DFT results

slab model of the orthorhombic Pca21 ZrO2 (100) surface (free-standing, 6 cation layers), clean 1×2 slab, polar direction c, 1 V_O and 1 substitutional Mg on Zr sites per 51 Å² cell, dopants in cation layer 1 (surface) by r2SCAN on r2SCAN+rVV10 geometries (remark: the same calculation in r2SCAN+rVV10 missed its lab check; the doped film is only metastable; the doped film is only metastable with the dopants in the middle; includes a rearrangement of a face with the dopants in the middle) -> segregation energy from the film's middle (negative if favorable) -1.201 eV per Mg
β-Ga2O3(100) slab in vacuum (6 cation layers, bulk space group C2/m), Miller indices for a 12.2 × 3.0 × 5.8 Å cell, 2×1 supercell, unpassivated, 2 Mg_Ga + 1 V_O per 35 Å² cell, dopants in the subsurface cation layer by one-shot HSE06 on r2SCAN+rVV10 orbitals and geometries (remark: the same calculation in r2SCAN+rVV10 missed its lab check) -> segregation energy from the film's middle (negative if favorable) -0.116 eV per Mg
7-cation-layer α-Al2O3(0001) slab (corundum, R-3c) in vacuum, Miller indices for a 4.8 × 4.8 × 13.0 Å cell, 2×2 supercell, unpassivated, 2 Mg_Al + 1 V_O per 78 Å² cell, dopants in the subsurface cation layer by r2SCAN on r2SCAN+rVV10 geometries (remark: the same calculation in r2SCAN+rVV10 missed its lab check) -> segregation energy from the film's middle (negative if favorable) -0.105 eV per Mg